Crystal & Space group & Method & Result \\
\hline
intermetallic WMnRhIr & Pmmm, No. 47 & DFT-r2SCAN & modulus of rigidity 136 GPa; modulus of elasticity in tension 343 GPa; Poisson ratio 0.26; density 15.8 g/cm3; bulk modulus 234 GPa; universal anisotropy index (5G_V/G$_R$ + K$_V$/K$_R$ − 6) 0.68 \\
zirconium tin telluride (ZrSnTe$_4$) & Cmc2$_1$, No. 36 & r2SCAN+rVV10 & electron mass parallel to the a-axis 0.32 m0; conduction-band effective mass along c 0.57 m0; electron effective mass along the b axis 0.59 m0 \\
potassium promethium yttrium selenide (K$_3$Pm$_2$YSe$_6$) & C2/m, No. 12 & r2SCAN+rVV10 shifted to the HSE06 gap & refractive index at 589 nm normal to the ab plane 2.31; RI at 589 nm (along b) 2.49; n (E ∥ a, λ = 589 nm) 2.49 \\
intermetallic Ca$_2$AuAl$_7$ & P$\bar{4}$m2, No. 115 & DFT-r2SCAN & reflectance at 450 nm 66 %; reflectance at 550 nm 62 %; reflectance at 633 nm 59 %; reflectance at 650 nm 58 % \\
intermetallic Pt$_2$ZnGa & P4/mmm, No. 123 & DFT-r2SCAN & magnitude of the Ga quadrupole coupling constant 11.4 MHz; highest-frequency Ga NQR line 5.68 MHz \\
KBiMgS3 & P21/m & r2SCAN+rVV10 shifted to the HSE06 gap & index of refraction at 589 nm for light polarized 19° from the c-axis 2.32; index of refraction at 31° to the a-axis for a wavelength of 589 nm 2.61; RI at 589 nm (along b) 2.70 \\
MgAl2Br8 & C2/c & r2SCAN+rVV10 & magnitude of the Al quadrupole coupling constant 5.13 MHz; highest-frequency Al NQR line 1.50 MHz \\
strontium zirconium vanadium oxide (Sr$_3$ZrV$_2$O$_9$) & C2, No. 5 & r2SCAN+U & nearest-neighbour V–O distance 1.82 Å; nearest-neighbour Zr–O distance 2.05 Å; nearest-neighbour Sr–O distance 2.66 Å \\
lanthanum copper tin sulfide (La$_2$CuSnS$_5$) & Cmc2$_1$, No. 36 & DFT-r2SCAN & N(E$_F$) including spin-orbit coupling 0.29 per eV per atom \\
sodium calcium titanium oxide (Na$_2$CaTiO$_4$) & I$\bar{4}$2m, No. 121 & DFT-r2SCAN & nearest-neighbour Ti–O distance 1.83 Å; nearest-neighbour Ca–O distance 2.25 Å; nearest-neighbour Na–O distance 2.29 Å \\
magnesium manganese bromide (Mg$_2$MnBr$_6$) & P$\bar{3}$1m, No. 162 & r2SCAN+U+rVV10 & conduction-band effective mass parallel to the ab plane 2.4 m0 \\
calcium manganese oxide (Ca$_3$MnO$_4$) & Pmmm, No. 47 & DFT-HSE06 & computed band-gap energy 4.4 eV \\
gallium vanadium oxide (GaV$_2$O$_6$) & P4$_2$nm, No. 102 & r2SCAN+U & computed band-gap energy 1.1 eV \\
La$_4$CaSi$_3$O$_{13}$ & P6$_3$, No. 173 & DFT-r2SCAN & K/μ 2.24; longitudinal sound velocity v$_L$ 6.16 km s⁻¹; shear-wave speed c$_s$ 3.26 km s⁻¹; mean sound velocity v$_m$ 3.65 km s⁻¹; T$_{Debye}$ 453 K; minimum phonon thermal conductivity 1.2 W m-1 K-1 \\
chromium ruthenium fluoride (CrRuF$_6$) & R$\bar{3}$, No. 148 & r2SCAN+U & ΔE$_f$ -2.4 eV per atom \\
yttrium nickel zinc germanide (YNiZnGe$_2$) & I$\bar{4}$m2, No. 119 & DFT-r2SCAN & fraction of daylight transmitted by a 10-nm-thick film 30 %; hyperbolic spectral bandwidth Δ(ħω) 0.07 eV; mean ε2 over 800–2500 nm (interband only, no Drude term) 29 \\
V2W3Mo2 & C2/m & DFT-r2SCAN & average volume per atom 15 A^3/atom \\
Mg3ReH7 & P63/mmc & r2SCAN + spin-orbit coupling & spin splitting of the valence band 0.00 meV; k-linear spin-splitting coefficient of the valence band 0.00 eV Å; spin-orbit-induced spin splitting in the conduction band 0.00 meV; linear spin-splitting coefficient of the conduction band 0.00 eV Å \\
MnSc2VO6 & P1 & r2SCAN+U shifted to the HSE06 gap & computed onset–gap separation (E$_{onset}$ − E$_{gap}$) 0.11 eV; optical absorption edge at 10 μm⁻¹ (direct transitions only) 2.59 eV; direct contribution to the absorption coefficient at 589 nm 0.00 per μm; ideal solar cell efficiency η (thickness L = 0.5 μm, direct absorption) 10.8 % \\
intermetallic La$_2$Mg$_2$Zn$_{15}$ & R$\bar{3}$m, No. 166 & DFT-r2SCAN & stiffness coefficient c$_{11}$ 158 GPa; stiffness coefficient c$_{12}$ 47.6 GPa; stiffness coefficient c$_{13}$ 38.8 GPa; stiffness coefficient c$_{33}$ 151 GPa; stiffness coefficient c$_{44}$ 52.9 GPa; stiffness coefficient c$_{14}$ -4.8 GPa \\
CaCu2O4 & Pbcm & r2SCAN + spin-orbit coupling & spin splitting of the valence band 0.00 meV; k-linear spin-splitting coefficient of the valence band 0.00 eV Å; spin-orbit-induced spin splitting in the conduction band 0.00 meV; linear spin-splitting coefficient of the conduction band 0.00 eV Å \\
intermetallic Sr$_2$Pd$_5$Sn$_4$ & Fmmm, No. 69 & DFT-r2SCAN & mean Bader charge on strontium atoms 1.45 e; mean Bader charge on palladium atoms -0.74 e; mean Bader charge on tin atoms 0.19 e \\
CoC$_4$O$_4$·4H$_2$O & C2/c, No. 15 & r2SCAN+U+rVV10 & stiffness coefficient c$_{46}$ -4.1 GPa \\
CuAu-type InMg & - & DFT-r2SCAN & magnitude of the In quadrupole coupling constant 79.0 MHz; highest-frequency In NQR line 13.2 MHz \\